According to DFT-r2SCAN, Fe4CoNi (space group P2/m) (remark: doubtful: the cell and its end members may not have kept one structure) has an energy of mixing from Fe2Co and Fe2Ni in the I4/mmm structure of -0.792 meV/atom.